{"compound": "tetragonal Al3AgAs2Te2", "space_group": "P-4m2, tetragonal", "system": "biaxially strained by +1.6% in the (100) plane", "method": "PBEsol+D3(BJ)", "strain energy per atom [meV atom⁻¹]": 4.707, "average in-plane normal stress (+ tensile, − compressive) [GPa]": 1.851}
{"compound": "hexagonal CuScSi", "space_group": "P63/mmc, hexagonal", "system": "biaxially strained by -0.8% in the (0001) plane", "method": "PET-MAD-S 1.6 (machine-learned potential)", "strain energy per atom [meV atom⁻¹]": 1.431, "average in-plane normal stress (+ tensile, − compressive) [GPa]": -1.834}
{"compound": "monoclinic ordered Sn0.125Ge0.125Si0.75", "space_group": "Pm, monoclinic", "system": "applied [100]–[001] shear of +0.75%", "method": "GGA-PBEsol", "strain energy per atom [meV atom⁻¹]": 0.155, "shear stress τ [GPa]": 0.303}
{"compound": "trigonal ordered Mg0.5Zn0.5S", "space_group": "P3m1, trigonal", "system": "uniaxially strained by +1% along [1-100]", "method": "PET-MAD-S 1.6 (machine-learned potential)", "strain energy per atom [meV atom⁻¹]": 0.415, "uniaxial stress (tension positive) [GPa]": 0.675}